DFT results

When unstrained Cu2MnSn (Heusler, Fm-3m) is measured, the ordered moment is 4.1 μB (for Mn). At the PBEsol level, orthorhombic Cu$_{2}$MnSn [No. 40] (+0.5% [100] uniaxial strain) (remark: not the ground state) shows a density of states within about 0.2 eV of the Fermi level of 0.695 states/eV per atom, a spin polarisation near the Fermi level of -29.56 %, a largest spin moment on one atom of 2.644 μB, an energy relative to the unstrained cell of 0.216 meV/atom and a uniaxial stress, positive in tension of 0.791 GPa.
According to LDA, hexagonal CuIn$_{2}$GeO$_{6}$ [No. 187] (+3% isotropic strain within the (11$\bar{2}$0) plane) (remark: doubtful) has a density of states within about 0.2 eV of the Fermi level of 0.150 states/eV per atom and a spin polarisation near the Fermi level of -9.28 %.
According to PBE+D3(BJ), trigonal Nb$_{2}$S$_{3}$Te [No. 156] has a density of states within about 0.2 eV of the Fermi level of 0.961 states/eV per atom, an elastic constant C11 of 139.1 GPa, an elastic constant C12 of 50.69 GPa, an elastic constant C13 of 15.74 GPa, an elastic constant C33 of 69.62 GPa and an elastic constant C44 of -3.34 GPa.
At the r²SCAN level, trigonal RuCoNiSi$_{6}$ [No. 156] (-1% [1$\bar{1}$00] uniaxial strain) shows a density of states within about 0.2 eV of the Fermi level of 0.309 states/eV per atom.
At the rev-vdW-DF2 level, trigonal PbWS$_{2}$Te$_{2}$ [No. 156] shows a density of states within about 0.2 eV of the Fermi level of 0.582 states/eV per atom.
At the rSCAN level, hexagonal TaNbCo$_{6}$ [No. 187] (-1.5% [11$\bar{2}$0] uniaxial strain) shows a density of states within about 0.2 eV of the Fermi level of 0.853 states/eV per atom.
At the PBE level, orthorhombic WMo$_{2}$ [No. 69] shows a density of states within about 0.2 eV of the Fermi level of 0.566 states/eV per atom and a mean Fermi velocity of 7.457 10⁵ m/s.
According to PBEsol, cubic lithium auride [No. 221] (in the unit cell of LiHg) has a density of states within about 0.2 eV of the Fermi level of 0.221 states/eV per atom.
According to PBEsol, monoclinic HfTiSiGe [No. 6] (-3% isotropic strain within the (001) plane) has a density of states within about 0.2 eV of the Fermi level of 0.356 states/eV per atom and a mean in-plane stress, positive in tension of -8.105 GPa.
At the PBE level, rhombohedral GeSi$_{3}$C [No. 160] (+1.2% isotropic strain within the (0001) plane) shows a density of states within about 0.2 eV of the Fermi level of 0.081 states/eV per atom, an energy relative to the unstrained cell of 2.620 meV/atom and a mean in-plane stress, positive in tension of 2.177 GPa.
At the PBE level, orthorhombic Ag$_{5}$InSnSb [No. 25] (-1.5% isotropic strain within the (001) plane) shows a density of states within about 0.2 eV of the Fermi level of 0.319 states/eV per atom.
At the revPBE+D3(BJ) level, TeSe [P63mc] (remark: doubtful: it relaxed to a cell whose proportions differ from the given one's by over 8%) shows a density of states within about 0.2 eV of the Fermi level of 0.447 states/eV per atom, a mean Fermi velocity of 3.045 10⁵ m/s and an energy relative to the C2 structure of 521.4 meV/atom.
According to PBE, cubic SrNbO$_{3}$ (-2.25% (001) biaxial strain, out-of-plane dimension fixed) (remark: doubtful) has a density of states within about 0.2 eV of the Fermi level of 0.234 states/eV per atom.
According to RPBE, rhombohedral Ni$_{4}$FeRu$_{3}$ [No. 166] has a density of states within about 0.2 eV of the Fermi level of 1.437 states/eV per atom, a spin polarisation near the Fermi level of -19.62 % and a largest spin moment on one atom of 2.707 μB.
At the WC level, rhombohedral Ti$_{2}$NbTa$_{2}$C$_{5}$ [No. 160] (P = 4.5 GPa) shows a density of states within about 0.2 eV of the Fermi level of 0.305 states/eV per atom.
When unstrained TiAl (γ, P4/mmm) is measured, the shear modulus is 70.1 GPa and the Young's modulus is 175 GPa. At the PBEsol level, γ-TiAl [P4/mmm] (on the lattice of TiGa) shows a density of states within about 0.2 eV of the Fermi level of 0.884 states/eV per atom, a mean Fermi velocity of 3.736 10⁵ m/s, a shear modulus (Hill average) of 76.12 GPa, a Young's modulus (Hill average) of 193.8 GPa, an elastic constant C11 of 231.4 GPa and an elastic constant C12 of 78.75 GPa.